Calculated properties

bare α-quartz SiO₂(0001) reconstructed with surface Si-O-Si bridges, band of the C-H stretch of CH3 bonded to N (one mode per cell) at the reacting site after the step SiMe3(NMe2) → SiMe3* + NMe2*, supercell cross-section 1.4 nm² | DFT (PBEsol) (remark: not checked against measurements; the product may have lower forms; rough, from few k-points) | IR band intensity per simulation cell (sum over both field directions parallel to the surface): 6.2 km/mol